Simulation summary

[r2SCAN+rVV10] a shorted capacitor of wurtzite AlN (0001) between Ru(0001) electrodes, 16 cation planes thick, hcp Ru strained to fit the film, abrupt single-domain model, planes counted from the interface that the polarization points away from (remark: not checked against measurements): layer-projected DOS at the Fermi energy, cation layer 13 = 2.5e-05 per eV per cation, layer-projected DOS at the Fermi energy, cation layer 14 = 0.00036 per eV per cation, layer-projected DOS at the Fermi energy, cation layer 15 = 0.0035 per eV per cation, layer-projected DOS at the Fermi energy, cation layer 16 = 0.010 per eV per cation
[r2SCAN+rVV10] a shorted capacitor of tetragonal (P4mm) PbTiO3 (001) on SrO-ended SrRuO3(001) and under Au(001), 17 cation planes thick, ending in TiO2, cubic perovskite SrRuO3 and fcc Au strained to fit the film, abrupt single-domain model, polarized away from the top interface, reached by spontaneous reversal from the opposite polarity, planes counted from the interface that the polarization points away from (remark: not checked against measurements; the top electrode is strained by up to 5.7%): layer-projected DOS at the Fermi energy, cation layer 13 = 0.024 per eV per cation, layer-projected DOS at the Fermi energy, cation layer 14 = 0.0016 per eV per cation, layer-projected DOS at the Fermi energy, cation layer 15 = 0.21 per eV per cation, layer-projected DOS at the Fermi energy, cation layer 16 = 0.0036 per eV per cation, layer-projected DOS at the Fermi energy, cation layer 17 = 0.19 per eV per cation